The recoil ejection of Ga(OH) from the surface of rearranged form of amorphous InGaZnO4 with OH (single 16.61 eV recoil event, entire Ga(OH) fragment knocked perpendicularly away from the surface, initially held by 3 Ga–O bonds with its Ga atom 2.48 Å lower than the highest atom, lateral cell area 1.16 nm², 0 K) was studied in r²SCAN molecular dynamics (remark: may be off, as the trajectory didn't conserve energy well; a learned potential made the glass), where its peak restoring force F_max on Ga(OH) equals 5.42 eV/Å, its Ga(OH) height relative to its initial position at maximum force equals 1.26 angstrom, its polar emission angle of GaO(OH) on clearing the surface equals 55 °, its lateral KE of the ejected GaO(OH) as it comes clear equals 1.95 eV, its rotation-vibration kinetic energy of the GaO(OH) fragment as it breaks free of the surface equals 0.66 eV and its kinetic energy Ek of the slab as the GaO(OH) comes free of the surface equals 1.97 eV.